TlSe-type InGaTe2 was studied in optB86b-vdW, where its net magnetic moment equals 0.00 μB per atom.
Ba3GeO4 (Pmn21) was studied in r²SCAN, where its net magnetic moment equals 0.00 μB per atom.
Ca2 Li1 Nb3 O10 (P21/c, no. 14) was studied in HSE, where its net magnetic moment equals 0.00 μB per atom.
Co4InAs3 (P-6m2) was studied in r²SCAN+rVV10, where its net magnetic moment equals 0.00 μB per atom.
Within r²SCAN, Al2 N1 Sc6 (Fm-3m, no. 225) (remark: the magnetic order is undecided) is found to have a net magnetic moment of 0.09 μB per atom.
Bi2 Ca1 Rh1 (P4/nmm, no. 129) was studied in r²SCAN (remark: the magnetic order is undecided), where its net magnetic moment equals 0.10 μB per atom.
Br1 Cr1 Ho1 O4 (C2/m, no. 12) was studied in r²SCAN+U (remark: 4f moments left out), where its net magnetic moment equals 0.00 μB per atom.
Within r²SCAN+U, F10 Ni3 Rb4 (I4/mmm, no. 139) is found to have a net magnetic moment of 0.00 μB per atom.
Ho6 Ir1 O12 (R-3, no. 148) was studied in r²SCAN (remark: 4f moments left out; the magnetic order is undecided), where its net magnetic moment equals 0.16 μB per atom.
C3 N6 Tb2 (C2/m, no. 12) was studied in rev-vdW-DF2 (remark: 4f moments left out), where its net magnetic moment equals 0.00 μB per atom.
Cd2 Cu1 Ga1 Te4 (I-4, no. 82) was studied in HSEsol, where its net magnetic moment equals 0.00 μB per atom.
Cu3SbS3 (P212121) was studied in r²SCAN, where its net magnetic moment equals 0.00 μB per atom.
Li7Cu2N3 (R-3m) was studied in r²SCAN+rVV10, where its net magnetic moment equals 0.00 μB per atom.
TaCr2 (Fd-3m) was studied in r²SCAN+rVV10, where its net magnetic moment equals 0.00 μB per atom.
Th4B2C5 (C2/m) was studied in r²SCAN, where its net magnetic moment equals 0.00 μB per atom.
Ge6 Ir7 Y4 (Im-3m, no. 229) was studied in r²SCAN+rVV10, where its net magnetic moment equals 0.00 μB per atom.